Relaxed structures from a DFT study of the aqueous cleavage of the In-O bond of In(OH)2(H2O)-OIn(OH)2(H2O) (a cluster model of In2O3) by water; 3 further explicit waters, hydrolysis

They can include metastable forms and fragments. Learned potentials proposed many of the starting structures.

The products' complex (16 H, 2 In and 11 O atoms, singlet), relaxed in B3LYP-D4 in a continuum of water:
29
pbc="F F F"
O 1.926 0.497 -0.449
In 1.558 -1.005 0.963
O 3.168 -2.267 -0.208
O 0.106 -2.373 0.369
O 2.802 -1.31 2.574
In -1.971 0.732 -0.933
O -3.552 0.667 -2.264
O -1.489 2.768 -0.621
O -0.046 0.691 -2.051
O -2.254 0.193 1.087
O -1.686 -1.508 -1.259
O 0.143 0.36 2.039
O 0.809 2.698 0.796
H 2.773 0.372 -0.904
H 2.898 -2.472 -1.119
H -0.355 -2.723 1.147
H -0.981 -1.868 -0.605
H -3.851 1.571 -2.444
H -2.172 3.174 -0.065
H -0.007 -0.07 -2.651
H 0.777 0.604 -1.435
H 3.345 -3.13 0.204
H -2.727 0.91 1.537
H 2.415 -0.89 3.356
H -0.817 0.244 1.703
H -2.501 -1.997 -1.065
H 0.375 1.285 1.758
H -0.04 2.776 0.275
H 1.355 2.072 0.267

The products' complex (16 H, 2 In and 11 O atoms, singlet), relaxed in B3LYP-D4 in a continuum of water:
29
pbc="F F F"
O -1.634 2.862 -2.694
In 0.037 -1.256 1.571
O -2.035 -0.418 1.818
O -0.652 -2.088 -0.22
O 0.792 0.672 1.866
In -0.89 1.494 -1.333
O -2.603 0.928 -0.248
O -1.002 -0.574 -2.232
O -0.334 2.56 0.588
O 2.125 -1.991 0.973
O 1.177 1.297 -1.615
O 2.494 -0.954 -1.405
O 0.053 -2.478 3.237
H -2.108 0.18 2.578
H -2.294 0.143 0.98
H -0.08 -2.828 -0.475
H -0.845 -1.226 -1.441
H -3.192 0.398 -0.806
H -0.274 -0.732 -2.854
H 0.128 1.826 1.155
H -1.114 2.839 1.093
H 2.821 -1.702 1.584
H 2.35 -1.588 0.075
H 1.742 0.691 1.675
H 3.407 -0.763 -1.664
H 1.643 2.016 -1.163
H 1.999 -0.075 -1.475
H -0.801 -2.412 3.69
H -0.912 3.179 -3.257

The reactants' complex (16 H, 2 In and 11 O atoms, singlet), relaxed in B3LYP-D4 in a continuum of water:
29
pbc="F F F"
O -0.262 -2.496 -1.572
In 1.223 -1.778 -0.21
O 2.912 -2.751 -0.899
O 0.092 -2.201 1.511
O 0.703 0.204 -0.836
In -1.232 1.077 -0.348
O -3.21 1.75 -0.415
O -0.792 2.35 -2.273
O -1.567 -0.253 1.451
O -1.937 -0.595 -1.695
O -0.323 2.499 0.936
O 2.713 -0.72 1.232
O 1.471 1.288 2.417
H -0.638 -3.332 -1.258
H 2.655 -3.327 -1.635
H 0.641 -2.144 2.308
H -1.585 2.504 -2.813
H -3.294 2.526 0.159
H -0.156 1.918 -2.867
H -0.922 -1.053 1.52
H -2.463 -0.624 1.462
H -2.824 -0.905 -1.456
H -1.308 -1.421 -1.649
H 1.385 0.827 -0.541
H 2.278 0.076 1.667
H 0.075 3.21 0.412
H 3.499 -0.38 0.775
H 2.059 1.966 2.781
H 0.806 1.785 1.836
